Simulation summary

N2 Sn1 Zn1 (#156) by a fit to the RPA's screening (on r2SCAN's bands) → inverse screening length μ 1.42 Å⁻¹
thortveitite-type In₂Si₂O₇ by a fit to the RPA's screening (on r2SCAN's bands) → inverse screening length μ 1.43 Å⁻¹
CdAl4As4S (Cm) by a fit to the RPA's screening (on r2SCAN's bands) → inverse screening length μ 1.18 Å⁻¹
ordered AlSb₀.₅As₀.₅ (#115) by a fit to the RPA's screening (on r2SCAN's bands) → inverse screening length μ 1.15 Å⁻¹
Al1 As2 K2 Na1 (#72) by a fit to the RPA's screening (on r2SCAN's bands) → inverse screening length μ 1.10 Å⁻¹
Cu2MgSiSe4 (Pmn21) by a fit to the RPA's screening (on r2SCAN's bands) → inverse screening length μ 1.22 Å⁻¹
B2 Cu2 S1 Se3 (#5) by a fit to the RPA's screening (on r2SCAN's bands) → inverse screening length μ 1.33 Å⁻¹
ordered MgTe₀.₇₅S₀.₂₅ (#25) by a fit to the RPA's screening (on r2SCAN's bands) → inverse screening length μ 1.11 Å⁻¹